Calculated properties

1. BaLaAgTe3 (space group P21/m): r2SCAN with spin–orbit coupling spin-orbit-induced spin splitting in the valence band 0.00 meV, valence-band spin-splitting coefficient α 0.00 eV Å, spin-splitting energy ΔE (CB) 0.00 meV, spin-splitting strength α in the conduction band 0.00 eV Å
2. BiVO₄ (space group Cmcm, #63): r2SCAN with spin–orbit coupling spin-orbit-induced spin splitting in the valence band 0.00 meV, valence-band spin-splitting coefficient α 0.00 eV Å, spin-splitting energy ΔE (CB) 0.00 meV, spin-splitting strength α in the conduction band 0.00 eV Å
3. Ga₂ZrF₆ (space group C2/m, #12): r2SCAN with spin–orbit coupling spin-orbit-induced spin splitting in the valence band 0.00 meV, valence-band spin-splitting coefficient α 0.00 eV Å, spin-splitting energy ΔE (CB) 0.00 meV, spin-splitting strength α in the conduction band 0.00 eV Å
4. Ge₃TeSe₂ (space group P3m1, #156): r2SCAN with spin–orbit coupling spin-orbit-induced spin splitting in the valence band 180 meV, spin-splitting energy ΔE (CB) 35 meV, spin-splitting strength α in the conduction band 0.79 eV Å
5. C12H19N3O3 (space group P21): r2SCAN with spin–orbit coupling spin-orbit-induced spin splitting in the valence band 0.00 meV, spin-splitting energy ΔE (CB) 0.00 meV
6. CsTaS3 (space group P63mc): r2SCAN with spin–orbit coupling spin-orbit-induced spin splitting in the valence band 0.00 meV, spin-splitting energy ΔE (CB) 13 meV, spin-splitting strength α in the conduction band 0.16 eV Å
7. ZnTc₂O₈ (space group P3̄m1, #164): r2SCAN with spin–orbit coupling spin-orbit-induced spin splitting in the valence band 0.00 meV, valence-band spin-splitting coefficient α 0.00 eV Å, spin-splitting energy ΔE (CB) 0.00 meV, spin-splitting strength α in the conduction band 0.00 eV Å
8. Pb₃GeO₅ (space group P2₁, #4): r2SCAN with spin–orbit coupling spin-orbit-induced spin splitting in the valence band 19 meV, valence-band spin-splitting coefficient α 0.16 eV Å, spin-splitting energy ΔE (CB) 13 meV, spin-splitting strength α in the conduction band 0.17 eV Å